Simulation summary

Li₆PO₅I (F4̄3m, no. 216), +3% biaxial strain in the (001) plane
functional: PBEsol
direction-averaged hole mass m_h (harmonic mean): 2.710 m0
E_strain: 6.831 meV atom⁻¹
mean in-plane stress (negative in compression): 3.138 GPa

2H-WTe2 (P63/mmc), at 3 GPa
functional: rev-vdW-DF2
remark: doubtful
direction-averaged hole mass m_h (harmonic mean): 1.228 m0

C₁₀H₆O₂ (P1̄, no. 2)
functional: r2SCAN+D3(BJ)
direction-averaged hole mass m_h (harmonic mean): 1.631 m0

Cs₄CdAs₂ (R3̄m, no. 166)
functional: r2SCAN
direction-averaged hole mass m_h (harmonic mean): 1.342 m0
Voigt–Reuss–Hill shear modulus: 5.16 GPa
aggregate Young's modulus Y (VRH): 13.60 GPa
C11: 20.72 GPa
C12: 8.88 GPa

Zn4SSe3 (Amm2), -1% uniaxial strain along [010]
functional: LMBJ
direction-averaged hole mass m_h (harmonic mean): 0.430 m0

CsAsCl₆ (F4̄3m, no. 216), on the lattice of CsVCl6
functional: r2SCAN
remark: doubtful
direction-averaged hole mass m_h (harmonic mean): 2.311 m0

KInBr₃ (R3, no. 146)
functional: TASK
direction-averaged hole mass m_h (harmonic mean): 1.228 m0

Ga₆AlP₆As (R3m, no. 160)
functional: EV93
direction-averaged hole mass m_h (harmonic mean): 0.296 m0

La3AsS3 (P21/m), +1.6% uniaxial strain along [001], other dimensions held
functional: PBEsol
remark: doubtful: the gap is so narrow that the bands may be inverted
direction-averaged hole mass m_h (harmonic mean): 0.827 m0

rubidium triiodoplumbate (R3̄c, no. 167)
functional: r2SCAN+SOC
direction-averaged hole mass m_h (harmonic mean): 0.209 m0

C₅H₈F₄N₂O (C2/c, no. 15), +0.75% biaxial strain in the (001) plane
functional: r2SCAN+D3(BJ)
remark: doubtful
direction-averaged hole mass m_h (harmonic mean): 8.582 m0

Mg3MoN4 (Pmn21)
functional: MS-B86bl
remark: doubtful
direction-averaged hole mass m_h (harmonic mean): 1.714 m0

C₃H₆MoN₂O₆ (P2₁/m, no. 11), at 4.5 GPa
functional: rVV10
remark: doubtful
direction-averaged hole mass m_h (harmonic mean): 2.643 m0

KYbO₂ (R3̄m, no. 166), on the lattice of RbYbO2
functional: SCAN+rVV10
remark: doubtful
direction-averaged hole mass m_h (harmonic mean): 0.973 m0

C30H18 (P21/c), at 4 GPa
functional: r2SCAN+D3(BJ)
remark: doubtful
direction-averaged hole mass m_h (harmonic mean): 0.850 m0

Mg₂SnSiN₄ (I4̄2m, no. 121), at 3 GPa
functional: PBEsol+D3
direction-averaged hole mass m_h (harmonic mean): 1.334 m0

Ruddlesden–Popper Sr₃Ti₂O₇, -4.5% biaxial strain in the (110) plane, other dimensions held
functional: r2SCAN
direction-averaged hole mass m_h (harmonic mean): 1.356 m0
E_strain: 71.83 meV atom⁻¹
mean in-plane stress (negative in compression): -21.62 GPa

Na₃TeF (Pm3̄m, no. 221), +1% biaxial strain in the (001) plane
functional: PBEsol
direction-averaged hole mass m_h (harmonic mean): 0.770 m0
E_strain: 0.612 meV atom⁻¹
mean in-plane stress (negative in compression): 0.654 GPa

Y₂SnTe₄ (Cm, no. 8), at 1.5 GPa
functional: r2SCAN
direction-averaged hole mass m_h (harmonic mean): 0.725 m0

C₄H₈N₂O₂Se (P1̄, no. 2), -3% uniaxial strain along [010]
functional: r2SCAN+rVV10
direction-averaged hole mass m_h (harmonic mean): 3.338 m0

C₆H₁₀N₂O₄ (Ibam, no. 72), at 6 GPa
functional: rVV10
direction-averaged hole mass m_h (harmonic mean): 5.197 m0

CsZnF3 (Pm-3m)
functional: HSE06
remark: doubtful
direction-averaged hole mass m_h (harmonic mean): 1.357 m0

AsGaO₂S (P4mm, no. 99)
functional: PBEsol
direction-averaged hole mass m_h (harmonic mean): 0.545 m0

Si₂C₃ (C2/m, no. 12)
functional: LDA
direction-averaged hole mass m_h (harmonic mean): 0.424 m0